Simulation summary

| Crystal | Space group | System | Theory | Remark | Result |
|---|---|---|---|---|---|
| TiSi2 (titanium disilicide) | Cmcm | one O atom captured by the Ti monovacancy, O next to 3 Si | r2SCAN | - | smallest ħω of the three localized O modes in a rigid host lattice 44 meV; intermediate ħω of the three localized O modes in a rigid host lattice 59 meV; energy of the highest of the three local vibrational modes of O in a frozen host lattice 67 meV |
| a-InGaZnO (In:Ga:Zn = 1:1:4) | - | O atom (bonded to 4 Zn; 3.74 Å from the defect) at an O vacancy (charge +2; the missing O was bonded to 2 Ga and 1 Zn; nearest metals Zn at 2.6 Å, Ga at 3.0 Å, Zn at 3.1 Å, Ga at 3.1 Å and In at 3.1 Å) | HSE06 on r2SCAN geometries | such values missed their lab check; a learned potential made the glass; includes a lasting rearrangement of the glass | NQCC C_Q for ¹⁷O 1.60 MHz |
| bare (111) face of copper | - | reaction Ru(tmm)(CO)3 → Ru(tmm)(CO)2* + CO* (Ru(tmm)(CO)3 = tricarbonyl(trimethylenemethane)ruthenium) at a full inhibitor layer of pyridine (bound by pyridine → C5H4N* + ½ H2; 4.7 per nm²), 1.48 nm² cell | r2SCAN+rVV10 | not checked against measurements; a higher saddle may lie on the way; a surface atom is drawn up, over an unknown barrier; an unconfirmed saddle | ETS − E(separated reactants) 2.32 eV; ΔE‡ (from the adsorbed state) 2.83 eV; ΔE‡ shift of the TS level by the inhibitor (inhibited − uninhibited, best site on each) 3.08 eV |
| wurtzite GaN | P63mc | Si on Ga's site next to a vacancy of Ga, charge -2, atom: Si with 4 N at 1.69 to 1.81 Å, part of the defect | HSE06 ΔSCF on r2SCAN geometries | such values missed their lab check; the frozen core may make Si's shifts 10 to 20% too large | Si 2p core-level shift with respect to Si_Ga in the +1 charge state -1.49 eV |